DFT results

r2SCAN+rVV10 run on a-SiO2, surface OH number density = 4.1 per nm², etch step (*O)3Si(OH) + HF(g) → (*O)2SiF(OH) + *OH (HF breaking the Si-O back bond), Si site with initial Si–O bond lengths of 1.60, 1.63, 1.64 and 1.64 Å, cell area 1.45 nm² (remark: this method missed its lab check on barriers; a higher saddle may lie on the way; one patch of a glass that a learned potential made; one site of one small amorphous model; the surface is metastable, as it has a lower form) finished: E_a from the adsorbed state = 1.29 eV, E_TS relative to the separated reactants = 0.63 eV, barrier height for the reverse reaction = 1.81 eV